Computed values

crystal & space group & method & remark & energy relative to the composition-weighted average of CrRu3Al2 and MoRu3Al2 in their Cmmm forms [meV per atom] \\
\hline
CrMoRu6Al4 & #38 & rev-vdW-DF2 & doubtful: it includes the strain energy of another functional's geometry & -3.756 \\